- Si(100)-(2×1) with one OH and one H on each dimer, all OH on the same side of the dimer row, etch step (*Si)2(*SiH)Si(OH) + HF(g) → (*Si)2(*SiH)SiF + H2O(g) (HF replacing OH), surface unit cell of 1.18 nm²: ωB97M-V//r2SCAN+rVV10 with a CCSD(T) cluster correction (remark: not checked against measurements) adsorption energy E_ads prior to reaction, with negative values for exothermic adsorption -0.64 eV, ΔE_r from isolated reactants to desorbed products -0.31 eV, ΔE_rxn (separated reactants → adsorbed products, before desorption) -0.72 eV, E_des(product) 0.41 eV
- single Cd atom on free-standing graphene with a mono-H-terminated divacancy (4 rim atoms, one H each): RPBE on r2SCAN+rVV10 geometries (remark: not checked against measurements) penetration barrier through the sheet from the landing site 4.24 eV
- β-Si3N4(0001) with 6.0 × 10¹⁴ cm⁻² OH and 6.0 × 10¹⁴ cm⁻² NH, reaction N-H* + Mo(C6H6)2 → N-Mo(C6H6)(C6H6·H)*, 1.50 nm² surface unit cell: HSE06-D3(BJ)//r2SCAN+rVV10 (remark: r2SCAN+rVV10 missed its lab check on barriers; a higher saddle may lie on the way; a lower path may exist; a structure isn't fully relaxed; from a constrained structure, not a true saddle; its electronic state is in doubt; the path was followed in a higher electronic state; the saddle may be that of another motion; the slab has a lower form) apparent barrier (transition state vs. separated reactants) 1.94 eV
- low-density a-InGaZnO4 (ρ = 5.24 g/cm³), O atom (bonded to 2 In and 2 Zn; 3.64 Å from the defect) at interstitial H (charge +1; as a hydroxyl; nearest metals Zn at 2.5 Å, Zn at 2.5 Å, In at 2.8 Å, In at 2.8 Å and Ga at 2.9 Å): DFT (r2SCAN) (remark: not checked against measurements; a learned potential made the glass; includes a lasting rearrangement of the glass; without the cell's charged background, about 0.2 eV higher per unit of positive charge; with the core hole its sign may differ) initial-state oxygen 1s core-electron binding energy minus its mean value in the film without defects 0.12 eV, O 1s binding energy shift in the initial-state approximation, relative to the same atom without the defect 0.01 eV
- CCHCC* → CHC* + C2* on Ir(211): RPBE//rev-vdW-DF2 (remark: not checked against measurements) reaction energy at infinite separation of the adsorbed species -0.86 eV
- surface reaction CH2C(O)CHCHC(CC)CC* + O* ⟶ CH2C(O)CHCC(CC)CC* + OH* on the Ru(10-11) slab: harmonic transition-state theory on optB88-vdW//rev-vdW-DF2 (remark: the same calculation in rev-vdW-DF2 missed its lab check on barriers) common logarithm of the rate constant of the forward reaction in s⁻¹ per site, at 200 °C and unit coverages -7.8, common logarithm of the rate constant of the forward reaction in s⁻¹ per site, at 300 °C and unit coverages -4.1, common logarithm of the rate constant of the forward reaction in s⁻¹ per site, at 400 °C and unit coverages -1.5, log10 of the site-normalized backward rate constant in s⁻¹ at unit coverages, 300 °C 1.3
- alpha-quartz SiO2 (space group P3221), Al on Si's site, charge 0, spin 1/2, about C1 symmetry, nucleus: Si with 4 O at 1.60 to 1.62 Å, 3.99 Å from the atom with the most spin: DD-PBE0 on HSE06 geometries (remark: HSE06, which gave the structure, may spread the hole too far; the isotropic part lacks core polarization) ²⁹Si isotropic hf coupling (A_xx + A_yy + A_zz)/3 2.19 MHz, A_dip(²⁹Si) (A∥ = A_iso + 2A_dip) -0.47 MHz
- Si3H8* → SiH3SiH2* + SiH3* on Co/Si-terminated CoSi(100): r2SCAN+rVV10//rev-vdW-DF2 (remark: not checked against measurements; an adsorbate has partly split; the slab's lower magnetic state isn't used) reaction energy at infinite separation of the adsorbed species -0.43 eV
- otherwise bare Si(001)-2×1 with a single-atomic-layer Ge termination, reaction Cl* + H* → HCl(g) (recombinative desorption) at the two atoms of one dimer (Ge-Cl and Ge-H), surface cell area 2.36 nm²: RPBE//r2SCAN+rVV10 (remark: r2SCAN+rVV10 missed its lab check on barriers) activation energy 1.45 eV, barrier for the back reaction of the adsorbed products 0.11 eV, E_a,overall incl. desorption (largest energy increase from any state to a later one) 1.45 eV
- amorphous Ga2O3, O atom (bonded to 3 Ga; 3.46 Å from the defect) at interstitial H (charge -1; as a hydroxyl; nearest metals Ga at 2.5 Å, Ga at 2.5 Å, Ga at 2.8 Å, Ga at 3.0 Å and Ga at 3.0 Å): HSE06 on r2SCAN geometries (remark: such values missed their lab check; a learned potential made the glass; metals trap two of the electrons, and in HSE06 such forms are almost never as stable as charge +1; includes a lasting rearrangement of the glass) C_Q(¹⁷O) 5.60 MHz
- AuCu3-type In3Y (space group Pm-3m), grain-boundary-free, perfectly rough surfaces (p = 0), orientationally averaged: PBEsol + a Boltzmann size-effect model (remark: not checked against measurements; its bulk resistivity comes from a calculation that missed its lab check) resistivity of a 5 nm wide square wire at 295 K 34.6 μΩ cm, resistivity of a 10 nm wide square wire at 295 K 23.5 μΩ cm, resistivity of a 20 nm wide square wire at 295 K 17.8 μΩ cm, resistivity of a 50 nm wide square wire at 295 K 14.5 μΩ cm
- ZnO, pair made of an Al dopant on a Zn site and the Zn vacancy (Al_Zn–V_Zn), charge +1, spin 1, about Cs symmetry, nucleus: O with 4 Zn at 1.95 to 1.99 Å, 3.02 Å from the atom with the most spin, mean of 2 alike: hybrid DFT (HSE06) ¹⁷O principal hyperfine coupling constant (smallest in magnitude) 0.90 MHz, ¹⁷O principal hyperfine coupling constant (middle by magnitude) 0.93 MHz, ¹⁷O principal hyperfine coupling constant (largest in magnitude) -8.55 MHz, A_iso^core(¹⁷O) 2.63 MHz
- polar o-phase (Pca21) Hf0.5Zr0.5O2 (001) film with 6 layers of metal ions and vacuum on both sides, polar axis along c, alternating Hf/Zr layers, uptake of 2 NH3 per 26 Å² on each face, face polarity labels taken from the as-cut slab: r2SCAN+rVV10 (remark: not checked against measurements; the film left that phase as it relaxed, and what it became depends on the search) ⟨q_Bader⟩ of cations in cation layer 1 (numbered from the surface that P points to) 2.60 e, ⟨q_Bader⟩ of cations in cation layer 2 (numbered from the surface that P points to) 2.65 e, ⟨q_Bader⟩ of cations in cation layer 3 (numbered from the surface that P points to) 2.66 e, ⟨q_Bader⟩ of cations in cation layer 4 (numbered from the surface that P points to) 2.66 e, ⟨q_Bader⟩ of cations in cation layer 5 (numbered from the surface that P points to) 2.66 e, ⟨q_Bader⟩ of cations in cation layer 6 (numbered from the surface that P points to) 2.61 e
- the reaction H2O* → OH* + H* on Si-terminated tetragonal MoSi2(112) precovered with 7.3 O per nm², 1.24 nm² cell: optB88-vdW//rev-vdW-DF2 (remark: not checked against measurements; the surface itself rearranges; the layer rearranges into a lower form than its reference; the layer has a lower arrangement that the search missed; may include a further rebuilding of the surface) reaction energy at infinite separation of the adsorbed species -1.25 eV
- second transition state in the aqueous cleavage of the Sc-N bond of Sc(OH)2(H2O)-NHSc(OH)2(H2O) (a cluster model of ScN) by H2O2 (keeping its O-O bond), 3 further explicit waters, etchant at 1 mol/L, a path on which the metal first binds the new group; at this point: H transfer: ωB97M-V/SMD//B3LYP-D4 Wiberg bond index of the Sc–N bond to the leaving group 0.45, IAO charge on the central Sc atom 1.36 e, charge of the departing N atom in the intrinsic atomic orbital basis -1.01 e
- dissociation of gaseous HONO⁺ into N(OH) and O⁺, parent molecule: nitrous acid: ωB97M-V//ωB97X-D3(BJ) (remark: not checked against measurements) ΔE_diss(0 K) 8.45 eV